DFT results

1. Cs2Zn3GeAs4 (C222): r2SCAN+rVV10 Ge–As nearest-neighbor distance 2.49 angstrom, Zn–As nearest-neighbor distance 2.54 angstrom, Cs–As nearest-neighbor distance 3.66 angstrom